Formula; Space group; Method; Enthalpy of formation [eV/atom]
Sc4GaN5; C2/m; PET-OMat-S (machine-learned potential); -1.56
stannite Cu₂MnGeSe₄; -; vdW-DF2; -0.33
HfSnSe2Te2; P-3m1; r²SCAN+rVV10; -0.80
intermetallic NbPt₂Al; P4/mmm; r²SCAN; -0.88